* FeVSc$_2$O$_6$ (P2$_1$/c, no. 14): WC (remark: doubtful: it includes the strain energy of another functional's geometry) enthalpy of formation -2.80 eV per atom
* RuNb$_4$ (100) (C2/m, no. 12), 12.9 Å thin film: HSE03+SOC work function Φ 3.45 eV
* CoRaO$_6$At (P312, no. 149): r2SCAN electron band mass 1.18 mₑ
* Nb$_2$O$_2$F$_3$ (001) (C2/c, no. 15), 10.7 Å thin film: HSE06 ionization energy 4.40 eV
* GaY$_6$Te$_5$ (010) (C2/m, no. 12), 12.8 Å thin film: PBEsol density of electronic states g(E) within roughly 0.2 eV on either side of the Fermi level 0.586 states/eV per atom
* VAgLiKO$_4$ (I$\bar{4}$, no. 82): PBE0 (remark: doubtful: it includes the strain energy of another functional's geometry) ΔH$_{mix}$ relative to KAg$_2$VO$_4$ (I$\bar{4}$2m) and KLi$_2$VO$_4$ (I$\bar{4}$2m) -20.00 meV per atom
* CuRhCa$_3$ (P2$_1$/m, no. 11): PET-OMat-S (machine-learned potential) mean atomic volume 25.1 Å³ per atom
* MgY2Sc (P4mm), (110) surface, 12.4 Å film: SCAN+rVV10 work function Φ 3.28 eV